La-Y-Ni compound LaYNi4 (space group F-43m) | r2SCAN | calculated electronic band gap 0.00 eV